DFT results

r2SCAN ΔSCF on r2SCAN+rVV10 geometries predicts that an N atom (in C16H41N4Nb; bonded to C and Nb) of reacted Nb(NtBu)(NEt2)3 (turned into C16H41N4Nb (with H2 from the slab, on O)) on hydroxylated α-cristobalite SiO₂(101) (single silanols, 4.9 OH/nm²) (surface coverage 0.61 nm⁻²) (remark: not checked against measurements; other products may be lower) has a core-level N 1s binding-energy shift (relative to N bonded to C and Nb in gaseous Nb(NtBu)(NEt2)3) of 1.45 eV, an initial-state part of the N 1s shift (relative to N bonded to C and Nb in gaseous Nb(NtBu)(NEt2)3) of 1.91 eV and a final-state (screening) part of the N 1s shift (relative to N bonded to C and Nb in gaseous Nb(NtBu)(NEt2)3) of -0.46 eV.